Calculated properties

PBEsol predicts that Sr4Te3S (Pm-3m, no. 221) (+1% uniaxial strain along [001]) has a mean electronic dielectric constant ε_∞ of 5.910 and an isotropically averaged refractive index n(λ → ∞) of 2.431.
PBEsol predicts that MgSn2Sb2 (Cmc2_1, no. 36) has a unit-cell edge length a of 4.689 Å, a b-axis lattice constant of 17.35 Å, a c-axis lattice parameter of 6.751 Å, a mass density of 6.110 g/cm^3 and a mean distance to the closest neighbouring atom of 2.983 Å.
rSCAN predicts that SiGe (Pmma, no. 51) (remark: doubtful: it includes the strain energy of another functional's geometry) has an energy relative to the ordered P4322 structure of -0.240 meV per atom.
PBEsol gives Zr2Nb2B3 (C2/m, no. 12) an electronic density of states near the Fermi level (within about 0.2 eV) of 0.540 states/eV per atom, an isotropic shear modulus μ (Hill approximation) of 94.93 GPa, an E_VRH of 237.9 GPa, a Poisson's ratio from the Hill-averaged bulk and shear moduli of 0.253, a longitudinal sound speed in the polycrystalline material of 6.669 km/s and a shear sound speed (polycrystalline) of 3.836 km/s.